Relaxed structures from a DFT study of randomly placed Mo atoms on W sites in WC (P-6m2); 11.8 per 100 lattice sites, or 24% of the W sites

They can include metastable forms, forms that only their symmetry keeps from distorting, and reference structures, such as a clean host or a free molecule. Many lattices were held, and may come from another functional. Learned potentials proposed many of the starting structures, and made any amorphous part.

A periodic cell (102 C, 24 Mo and 78 W atoms), relaxed in PBEsol with the lattice free:
204
Lattice="8.6904 0.0001 -8.4728 5.794 10.0362 5.6488 7.2422 -7.5268 8.4731" pbc="T T T"
W 8.691 0.006 -5.648
Mo 10.135 2.508 -5.647
Mo 11.583 5.015 -5.648
C 11.584 -3.347 -4.239
C 7.241 -0.836 -4.238
C 10.14 -0.835 -4.237
C 8.69 1.669 -4.23
C 11.591 1.668 -4.232
C 10.135 4.182 -4.231
W 10.142 -2.512 -2.824
Mo 13.036 -2.509 -2.823
W 5.794 0 -2.824
W 8.691 -0.001 -2.823
W 11.592 -0.003 -2.821
W 7.24 2.513 -2.823
W 10.14 2.512 -2.823
W 13.037 2.508 -2.82
Mo 8.692 5.021 -2.818
W 11.586 5.016 -2.827
W 13.036 7.526 -2.826
C 8.689 -3.343 -1.409
C 11.584 -3.346 -1.409
C 14.489 -3.347 -1.408
C 4.348 -0.834 -1.417
C 7.242 -0.836 -1.407
C 10.135 -0.838 -1.412
C 13.042 -0.833 -1.405
C 5.789 1.671 -1.413
C 8.691 1.669 -1.417
C 11.586 1.672 -1.418
C 14.49 1.668 -1.409
C 7.23 4.181 -1.414
C 10.15 4.181 -1.411
C 13.033 4.187 -1.412
C 11.585 6.688 -1.411
C 14.485 6.69 -1.414
C 13.036 9.201 -1.411
W 11.588 -5.017 0.001
W 14.484 -5.017 0.006
W 7.237 -2.51 0.004
W 10.138 -2.503 0.002
W 13.038 -2.505 0.003
W 15.931 -2.504 0.003
Mo 2.899 -0.002 -0.001
W 5.786 0 0
W 8.693 0.005 0.001
Mo 11.587 0.007 0.002
W 14.487 -0.002 0.007
W 4.343 2.506 0.001
Mo 7.244 2.509 -0.002
Mo 10.144 2.505 -0.001
Mo 13.031 2.505 0.001
W 15.935 2.506 0
W 5.799 5.021 -0.002
Mo 8.691 5.02 -0.001
W 11.586 5.015 0.003
W 14.482 5.018 -0.001
W 10.136 7.528 0.001
W 13.035 7.527 0
W 15.933 7.528 -0.001
C 13.03 -5.856 1.414
C 15.934 -5.86 1.41
C 5.792 -3.344 1.413
C 8.695 -3.348 1.414
C 11.584 -3.346 1.412
C 14.491 -3.34 1.413
C 17.374 -3.343 1.413
C 1.444 -0.839 1.413
C 4.35 -0.835 1.417
C 7.242 -0.828 1.409
C 10.134 -0.837 1.415
C 13.036 -0.836 1.413
C 15.932 -0.843 1.42
C 2.9 1.675 1.412
C 5.788 1.67 1.413
C 8.692 1.668 1.414
C 11.587 1.673 1.418
C 14.489 1.674 1.415
C 17.381 1.678 1.413
C 4.351 4.178 1.409
C 7.231 4.182 1.408
C 10.145 4.178 1.409
C 13.039 4.184 1.413
C 15.933 4.181 1.412
C 8.695 6.699 1.407
C 11.585 6.694 1.413
C 14.484 6.69 1.412
C 10.142 9.196 1.416
W 13.032 -7.525 2.825
W 8.694 -5.014 2.829
W 11.584 -5.017 2.826
Mo 14.488 -5.017 2.827
W 4.346 -2.511 2.824
Mo 7.242 -2.507 2.825
W 10.14 -2.513 2.826
Mo 13.039 -2.507 2.825
W 15.934 -2.513 2.831
W 2.897 0.003 2.822
W 5.798 -0.001 2.825
W 8.688 -0.001 2.826
W 11.593 -0.003 2.823
Mo 14.482 -0.001 2.83
W 17.383 -0.002 2.821
W 4.344 2.509 2.825
W 7.242 2.512 2.819
W 10.14 2.515 2.82
W 13.041 2.511 2.822
W 15.931 2.51 2.825
W 18.83 2.511 2.824
W 5.792 5.012 2.822
Mo 8.693 5.015 2.816
Mo 11.586 5.017 2.827
W 14.484 5.017 2.824
W 17.381 5.022 2.824
W 7.245 7.526 2.817
W 10.139 7.525 2.827
W 13.033 7.527 2.825
C 10.142 -5.852 4.238
C 13.03 -5.855 4.238
C 5.793 -3.351 4.235
C 8.694 -3.342 4.238
C 11.582 -3.348 4.238
C 14.486 -3.345 4.24
C 4.344 -0.832 4.234
C 7.242 -0.832 4.243
C 10.141 -0.836 4.239
C 13.026 -0.837 4.24
C 15.944 -0.84 4.236
C 18.829 -0.831 4.234
C 5.794 1.673 4.236
C 8.693 1.673 4.234
C 11.589 1.672 4.232
C 14.485 1.684 4.239
C 17.379 1.671 4.237
C 20.279 1.671 4.234
C 4.349 4.177 4.239
C 7.24 4.18 4.232
C 10.133 4.174 4.233
C 13.046 4.176 4.235
C 15.933 4.183 4.238
C 18.831 4.184 4.237
C 5.795 6.691 4.231
C 8.685 6.693 4.231
C 11.592 6.703 4.238
C 7.238 9.195 4.23
W 10.138 -7.524 5.648
W 5.797 -5.016 5.649
W 7.243 -2.512 5.648
W 13.034 -2.51 5.645
Mo 14.489 0 5.649
W 17.377 -0.002 5.649
W 7.244 2.509 5.647
W 10.14 2.512 5.646
W 13.039 2.513 5.648
W 18.83 2.509 5.649
W 5.795 5.019 5.647
W 8.692 5.02 5.641
Mo 11.589 5.022 5.645
W 7.244 7.527 5.645
Mo 10.142 7.53 5.648
W 5.797 10.031 5.648
Mo 8.687 -5.018 5.651
W 11.585 -5.02 5.65
W 10.135 -2.509 5.651
W 5.79 -0.001 5.651
W 8.691 0 5.652
W 11.59 0 5.651
W 15.931 2.51 5.653
W 14.481 5.017 5.651
C 7.236 -5.855 7.067
C 10.141 -5.853 7.063
C 8.69 -3.339 7.067
C 11.587 -3.344 7.063
C 7.236 -0.839 7.061
C 10.141 -0.843 7.06
C 13.032 -0.846 7.055
C 15.942 -0.83 7.063
C 8.693 1.679 7.059
C 11.59 1.68 7.059
C 14.479 1.681 7.057
C 17.386 1.669 7.061
C 7.244 4.182 7.057
C 10.135 4.18 7.056
C 13.041 4.18 7.063
C 15.931 4.189 7.064
C 8.687 6.688 7.059
W 8.693 -5.018 8.475
W 10.14 -2.504 8.478
Mo 8.693 -0.002 8.474
Mo 11.589 -0.004 8.472
Mo 14.484 0 8.467
W 10.141 2.508 8.471
W 13.037 2.506 8.472
Mo 15.929 2.508 8.474
W 8.692 5.018 8.47
W 11.586 5.021 8.468
C 10.139 -0.838 9.887
C 13.037 -0.843 9.883
C 11.589 1.678 9.885
C 14.479 1.675 9.886
C 10.142 4.183 9.883
C 13.029 4.18 9.881
W 11.586 0 11.293
W 13.035 2.515 11.296

A periodic cell (102 C, 24 Mo and 78 W atoms), relaxed in PBEsol with the lattice free:
204
Lattice="-5.7947 10.0357 -2.8232 -5.7943 0.0009 11.2952 10.141 7.5276 5.6488" pbc="T T T"
C -4.348 9.197 -1.408
W -1.448 2.509 -0.004
W -2.9 5.015 0.004
W -4.35 7.524 0
W -1.449 7.526 0.002
W -5.795 10.036 0
W -2.895 10.033 0.003
W -1.443 12.541 0.003
C 0.001 1.674 1.41
C -1.443 4.181 1.41
C 1.446 4.181 1.412
C -2.898 6.698 1.411
C -0.004 6.689 1.416
C -7.244 9.2 1.411
C -4.349 9.197 1.411
C -1.448 9.196 1.416
C 1.454 9.204 1.418
C -2.896 11.712 1.413
C -0.01 11.706 1.419
C 1.446 14.226 1.413
W -1.448 2.513 2.823
W 1.448 2.508 2.825
Mo -2.897 5.019 2.826
W -0.002 5.015 2.826
W 2.898 5.017 2.822
W -4.344 7.528 2.825
W -1.452 7.528 2.826
W 1.448 7.527 2.822
W 4.35 7.528 2.822
W -5.794 10.034 2.826
Mo -2.898 10.036 2.829
W -0.003 10.036 2.827
W 2.903 10.035 2.823
W -4.342 12.544 2.827
W -1.452 12.542 2.828
Mo 1.45 12.544 2.824
W 4.349 12.542 2.825
W 2.895 15.053 2.818
C -2.892 1.671 4.233
C 0 1.674 4.237
C -4.35 4.185 4.235
C -1.446 4.18 4.241
C 1.451 4.183 4.238
C 4.347 4.182 4.236
C -5.793 6.69 4.234
C -2.898 6.696 4.242
C -0.001 6.692 4.237
C 2.901 6.691 4.235
C 5.791 6.689 4.236
C -7.243 9.202 4.239
C -4.357 9.194 4.239
C -1.441 9.192 4.237
C 1.453 9.2 4.234
C 4.343 9.197 4.237
C 7.243 9.201 4.24
C -5.793 11.709 4.239
C -2.895 11.722 4.242
C -0.011 11.707 4.236
C 2.904 11.7 4.231
C 5.8 11.712 4.236
C -1.443 14.214 4.241
C 1.45 14.229 4.233
C 4.345 14.222 4.231
C 2.898 16.726 4.234
W -2.896 0.004 5.648
Mo -4.345 2.509 5.647
W -1.451 2.506 5.649
W -5.792 5.019 5.646
W 5.796 5.018 5.648
W -7.244 7.527 5.648
W 1.449 7.531 5.648
W 7.244 7.527 5.644
Mo -2.896 10.034 5.648
W 2.895 10.039 5.647
W 5.796 10.039 5.645
Mo 1.449 12.542 5.643
Mo 4.342 12.543 5.647
W 0.004 15.055 5.648
W 2.898 15.053 5.646
W -2.901 5.018 5.65
W 0 5.02 5.65
W 2.899 5.018 5.653
W -4.348 7.529 5.652
W -1.448 7.532 5.651
W 4.347 7.528 5.65
W -8.693 10.036 5.652
W -5.793 10.034 5.652
Mo -0.003 10.036 5.652
W -4.344 12.547 5.653
W -1.445 12.545 5.653
C -2.893 1.671 7.064
C -4.351 4.186 7.06
C -1.445 4.181 7.059
C 1.447 4.18 7.062
C -5.794 6.69 7.063
C -2.896 6.696 7.063
C 0 6.693 7.064
C 2.892 6.694 7.059
C 5.8 6.689 7.057
C -10.148 9.198 7.057
C -7.238 9.198 7.062
C -4.349 9.199 7.066
C -1.454 9.192 7.063
C 1.459 9.194 7.06
C 4.347 9.208 7.059
C 7.242 9.202 7.059
C -5.792 11.709 7.067
C -2.901 11.713 7.061
C 0.002 11.718 7.057
C 2.895 11.703 7.06
C 5.794 11.702 7.061
C -1.436 14.217 7.059
C 1.449 14.222 7.058
C 4.346 14.223 7.062
W -4.351 2.509 8.468
W -1.446 2.511 8.474
W -5.797 5.015 8.472
Mo -2.898 5.017 8.475
W 0.001 5.014 8.473
Mo 2.897 5.021 8.478
W -7.243 7.53 8.474
W -4.344 7.527 8.477
W -1.451 7.53 8.476
W 1.454 7.527 8.473
Mo 4.344 7.527 8.471
W 7.241 7.526 8.471
W -11.586 10.035 8.471
Mo -8.693 10.037 8.474
W -5.797 10.035 8.478
W -2.896 10.038 8.469
Mo 0.003 10.04 8.47
W 2.898 10.033 8.472
W 5.791 10.039 8.475
W -4.344 12.544 8.479
Mo -1.444 12.548 8.473
W 1.444 12.543 8.466
W 4.347 12.542 8.468
Mo -2.894 15.053 8.472
W -0.004 15.053 8.471
W 2.898 15.054 8.472
C -5.788 1.672 9.882
C -2.899 1.681 9.88
C -7.243 4.19 9.887
C -4.357 4.175 9.882
C -1.438 4.177 9.885
C 1.44 4.176 9.888
C -8.691 6.689 9.885
C -5.799 6.689 9.884
C -2.898 6.698 9.881
C 0.006 6.689 9.883
C 2.893 6.701 9.888
C 5.801 6.688 9.884
C -7.243 9.196 9.889
C -4.338 9.205 9.881
C -1.453 9.204 9.882
C 1.452 9.197 9.887
C 4.342 9.203 9.884
C -8.691 11.714 9.889
C -5.797 11.713 9.885
C -2.897 11.703 9.887
C 0.005 11.712 9.884
C 2.897 11.709 9.88
C -4.356 14.217 9.884
C -1.44 14.219 9.884
C 1.449 14.218 9.881
C -0.001 16.729 9.884
W -4.344 2.513 11.295
W -1.452 2.512 11.297
W -5.793 5.021 11.296
Mo -2.898 5.024 11.293
W 0 5.017 11.296
Mo -4.34 7.529 11.297
Mo -1.453 7.524 11.296
W 1.448 7.524 11.298
W 4.344 7.53 11.291
Mo -5.791 10.039 11.299
W -2.898 10.037 11.295
W -0.005 10.037 11.293
W 2.899 10.036 11.298
Mo -4.35 12.548 11.301
W -1.451 12.546 11.293
W 1.45 12.546 11.294
Mo -2.899 15.058 11.29
W -0.001 15.052 11.296
C -1.443 4.18 12.709
C -2.895 6.691 12.712
C 0.001 6.686 12.708
C 2.903 6.701 12.701
C -1.451 9.203 12.704
C 1.448 9.2 12.699
C 4.345 9.194 12.706
C -2.884 11.703 12.708
C -0.001 11.714 12.703
C 2.898 11.714 12.707
C -1.445 14.214 12.706
C 1.449 14.218 12.709
W 0.003 5.019 14.12
Mo 1.452 7.534 14.118
W 4.342 7.529 14.117
Mo 0.006 10.034 14.116
Mo 2.892 10.035 14.119
W 1.448 12.545 14.121
W -0.001 15.057 14.12
C 2.904 6.695 15.53

A periodic cell (102 C, 24 Mo and 78 W atoms), relaxed in PBEsol with the lattice free:
204
Lattice="-7.2439 7.5256 5.6483 -10.1428 -7.5283 -2.8224 1.4461 -7.526 11.2936" pbc="T T T"
C -7.248 -5.857 -1.412
C -10.143 -5.843 -1.408
Mo -10.148 -7.532 -0.001
W -11.592 -5.021 0.002
W -8.697 -5.018 0.005
W -5.796 -5.016 0
Mo -7.245 -2.512 0.001
W -4.35 -2.509 0.002
Mo 0.001 -0.001 0.004
C -8.691 -8.362 1.411
C -10.148 -5.855 1.412
C -7.242 -5.859 1.412
C -11.582 -3.353 1.41
C -14.5 -3.348 1.412
C -8.7 -3.345 1.415
C -5.791 -3.348 1.415
C -2.903 -3.346 1.412
C -10.148 -0.841 1.407
C -7.24 -0.834 1.412
C -4.358 -0.841 1.415
C -1.45 -0.843 1.412
Mo -8.69 -10.037 2.825
W -10.139 -7.526 2.821
W -7.248 -7.526 2.824
W -11.588 -5.019 2.825
Mo -8.694 -5.02 2.827
W -5.798 -5.021 2.824
W -2.898 -5.015 2.825
Mo -13.039 -2.511 2.819
W -10.144 -2.509 2.823
W -7.246 -2.507 2.82
W -4.345 -2.508 2.826
Mo -1.449 -2.504 2.827
W -14.487 -0.004 2.819
W -11.591 -0.003 2.822
Mo -8.696 0.001 2.822
W -5.795 0 2.824
Mo -2.892 0.001 2.823
Mo -7.245 2.504 2.825
Mo -4.346 2.507 2.825
C -10.146 -10.878 4.237
C -11.586 -8.362 4.233
C -8.696 -8.357 4.239
C -5.804 -8.368 4.234
C -13.04 -5.851 4.236
C -10.155 -5.865 4.237
C -7.234 -5.864 4.238
C -4.348 -5.848 4.234
C -14.495 -3.35 4.238
C -11.586 -3.35 4.236
C -8.694 -3.332 4.232
C -5.798 -3.346 4.233
C -2.901 -3.348 4.241
C -15.927 -0.844 4.237
C -13.041 -0.831 4.231
C -10.148 -0.84 4.235
C -7.24 -0.841 4.233
C -4.35 -0.837 4.236
C -1.45 -0.836 4.242
C -11.592 1.671 4.234
C -8.699 1.675 4.238
C -5.794 1.666 4.238
C -2.892 1.674 4.239
C -10.141 4.18 4.239
C -7.243 4.186 4.24
W -8.698 -10.038 5.644
W -5.798 -10.033 5.649
W -10.15 -7.529 5.649
Mo -4.348 -7.526 5.649
W -11.593 -5.022 5.65
Mo -8.694 -5.019 5.643
W -5.795 -5.021 5.648
W -2.9 -5.02 5.65
W -13.039 -2.51 5.642
W -10.139 -2.51 5.647
W -7.248 -2.511 5.646
W -4.348 -2.51 5.648
W -1.447 -2.512 5.65
W -14.491 -0.005 5.647
W -11.591 -0.001 5.648
W -8.694 -0.002 5.644
W -5.796 0 5.648
W -2.898 0 5.648
W -10.144 2.508 5.649
W -7.244 2.508 5.646
W -4.347 2.511 5.645
W -5.791 5.017 5.649
Mo -13.039 -7.53 5.651
W -7.243 -7.528 5.651
W -14.487 -5.021 5.651
W -15.94 -2.511 5.653
W -8.693 5.021 5.654
C -8.696 -13.376 7.06
C -10.136 -10.876 7.061
C -7.248 -10.871 7.06
C -11.589 -8.36 7.061
C -8.699 -8.369 7.053
C -5.8 -8.368 7.063
C -2.895 -8.364 7.064
C -13.042 -5.852 7.058
C -10.143 -5.856 7.055
C -7.244 -5.852 7.058
C -1.45 -5.854 7.063
C -4.35 -5.849 7.063
C -14.483 -3.345 7.054
C -11.594 -3.342 7.056
C -8.695 -3.344 7.059
C -5.798 -3.348 7.061
C -2.903 -3.348 7.06
C -13.042 -0.84 7.06
C -10.144 -0.837 7.06
C -7.247 -0.837 7.059
C -4.351 -0.84 7.059
C -11.593 1.671 7.063
C -8.693 1.672 7.059
C -5.795 1.673 7.059
C -7.239 4.179 7.06
W -10.143 -12.543 8.473
W -7.25 -12.546 8.471
Mo -11.593 -10.03 8.473
W -8.698 -10.031 8.47
W -5.798 -10.034 8.475
Mo -13.038 -7.525 8.472
Mo -10.145 -7.529 8.469
Mo -7.252 -7.53 8.472
W -4.351 -7.529 8.47
W -1.45 -7.525 8.478
Mo -14.484 -5.02 8.472
Mo -11.594 -5.022 8.47
W -8.698 -5.022 8.466
W -5.802 -5.02 8.473
W -2.901 -5.015 8.475
W 0 -5.015 8.473
W -13.042 -2.515 8.47
W -10.148 -2.511 8.471
W -7.246 -2.51 8.471
W -4.347 -2.509 8.473
Mo -1.45 -2.506 8.475
W -11.592 -0.002 8.475
W -8.694 0.001 8.472
W -5.794 -0.003 8.473
W -7.242 2.511 8.472
C -10.138 -10.878 9.882
C -7.255 -10.877 9.882
C -4.346 -10.875 9.881
C -11.59 -8.362 9.881
C -8.699 -8.37 9.887
C -5.796 -8.36 9.883
C -2.906 -8.365 9.882
C -13.042 -5.851 9.884
C -10.141 -5.852 9.881
C -7.25 -5.851 9.884
C -4.349 -5.855 9.886
C -1.451 -5.847 9.887
C -2.91 -3.35 9.887
C -14.483 -3.344 9.886
C -11.594 -3.341 9.884
C -8.697 -3.348 9.879
C -5.797 -3.346 9.884
C -10.139 -0.84 9.882
C -7.246 -0.835 9.885
C -4.357 -0.841 9.886
C -8.693 1.672 9.886
C -5.8 1.669 9.883
C -7.245 4.176 9.887
Mo -11.597 -10.036 11.293
W -8.697 -10.043 11.294
Mo -13.04 -7.529 11.29
W -10.149 -7.529 11.289
W -7.245 -7.528 11.293
W -4.351 -7.53 11.295
Mo -1.451 -7.529 11.299
W -14.488 -5.019 11.293
W -11.595 -5.018 11.291
W -8.697 -5.018 11.292
W -5.797 -5.019 11.298
W -2.897 -5.015 11.3
W -10.142 -2.506 11.295
W -7.248 -2.509 11.296
W -4.348 -2.507 11.296
W -8.696 -0.003 11.299
W -5.795 0.002 11.298
W -7.244 2.507 11.297
C -14.491 -8.371 12.708
C -11.589 -8.355 12.702
C -13.043 -5.851 12.704
C -10.145 -5.856 12.703
C -7.253 -5.854 12.701
C -4.349 -5.861 12.704
C -1.446 -5.843 12.705
C -11.595 -3.346 12.708
C -8.696 -3.346 12.708
C -5.797 -3.34 12.707
C -2.909 -3.344 12.706
C -7.245 -0.836 12.713
C -4.358 -0.842 12.707
C -5.799 1.668 12.711
W -11.594 -5.021 14.117
W -8.691 -5.021 14.117
W -10.144 -2.51 14.12
W -7.243 -2.512 14.121
W -4.348 -2.51 14.119
W -5.794 -0.003 14.124
C -7.245 -0.844 15.534
